Compound	System	Functional	Remark	Excess energy per surface area (mean of both faces, relative to the equally strained crystal) [J/m²]	Energy relative to the bulk monoclinic (P21/c) phase without strain [meV per cation]	Vacuum level at the polarization's positive face minus that at its negative face [eV]
free-standing (001) slab of polar orthorhombic (Pca21) Hf0.5Zr0.5O2 with 6 cation layers	polar axis c, Hf and Zr in alternate planes, at +3% biaxial strain, bare, faces named by its polarization as cut	HSE06 on r²SCAN+rVV10 geometries	not checked against measurements; the film left that phase as it relaxed, and what it became depends on the search	1.217	501.3	0.00